AlN (P6₃mc, no. 186), ordered alloy with Mg on 1 of 8 Al sites, WZ structure, P3m1 Al₇MgN₈ cell, charge state q = 0, tension ∥ [0001], other σij = 0; r2SCAN meta-GGA; distance between the Al-N neighbours that the load stretches most (at 12.5% tensile strain): 2.169 Å; distance between the Al-N neighbours that the load stretches most (at 14.2% tensile strain): 2.301 Å; distance between the Al-N neighbours that the load stretches most (at 14.7% tensile strain): 2.341 Å; distance between the Al-N neighbours that the load stretches most (at 15% tensile strain): 2.364 Å; distance between the Al-N neighbours that the load stretches most (at 15.3% tensile strain): 2.466 Å